Computed values

Formula & System & Functional & Remark & Result \\
\hline
two-atom system of uncharged Cu and Lu in free space & lowest electronic state found, unrestricted calculation & scalar-relativistic MP2 & unlike r2SCAN's & difference between the numbers of majority- and minority-spin electrons at 1.6 Å 0.00; difference between the numbers of majority- and minority-spin electrons at 1.8 Å 0.00 \\
an isolated pair of neutral Ga and Hf atoms & lowest electronic state found, spin-unrestricted & scalar-relativistic Hartree-Fock & unlike r2SCAN's & difference between the numbers of majority- and minority-spin electrons at 0.4 Å 3; difference between the numbers of majority- and minority-spin electrons at 0.8 Å 5; difference between the numbers of majority- and minority-spin electrons at 0.9 Å 5; difference between the numbers of majority- and minority-spin electrons at 1 Å 5; difference between the numbers of majority- and minority-spin electrons at 1.1 Å 5; difference between the numbers of majority- and minority-spin electrons at 1.2 Å 5 \\